First-principles data

PBEsol ΔSCF on r²SCAN+rVV10 geometries run on clean monoclinic ZrO2(-111) slab, surface Zr atom (bonded to 6 O and H; 1.3 Å below the adsorbate-free surface's top heavy atom) beside intact adsorbed HfCp(NMe2)3, coverage = 0.75/nm2 (remark: its lab check passed, but had no case like this; less sure, as electrons probably drifted into a level that the hole pulls down; less sure for a transition metal in a compound) finished: core-level Zr 3d5/2 binding-energy shift (relative to the substrate's own line) = 0.12 eV
HSE06 ΔSCF on r²SCAN+rVV10 geometries run on α-cristobalite SiO2(101) with 4.9 Q³ silanols/nm², Zr atom (in C9H17N2Zr; bonded to 2 N and 5 C, and to O of the surface) of the adsorbed product of the step O-H* + ZrCp(NMe2)3 → O-Zr(C5H5)(NMe2)2* + HNMe2, coverage = 0.61/nm2 (remark: not checked against measurements; the product may have lower forms; less sure for a transition metal in a compound) finished: core-level Zr 3d5/2 binding-energy shift (relative to Zr bonded to 3 N and 5 C in gaseous ZrCp(NMe2)3) = 0.96 eV
RPBE ΔSCF on r²SCAN+rVV10 geometries run on bare Ru(0001), Zr atom (bonded to 4 N, and to Ru of the surface) of intact adsorbed Zr(NMe2)4, coverage 0.99 per nm² (remark: not checked against measurements; less sure for a transition metal in a compound) finished: core-level Zr 3d5/2 binding-energy shift (relative to Zr bonded to 4 N in gaseous Zr(NMe2)4, after adding the adsorbate-free surface's work function) = -0.38 eV
r²SCAN ΔSCF on r²SCAN+rVV10 geometries run on bare α-Al2O3(0001), Zr atom (bonded to 4 N, and to 3 O of the surface) of intact adsorbed Zr(NEtMe)4, coverage 0.73 per nm² (remark: not checked against measurements; less sure for a transition metal in a compound) finished: core-level Zr 3d5/2 binding-energy shift (relative to Zr bonded to 4 N in gaseous Zr(NEtMe)4) = 1.80 eV, initial-state part of the Zr 3d5/2 shift (relative to Zr bonded to 4 N in gaseous Zr(NEtMe)4) = 2.76 eV, final-state (screening) part of the Zr 3d5/2 shift (relative to Zr bonded to 4 N in gaseous Zr(NEtMe)4) = -0.96 eV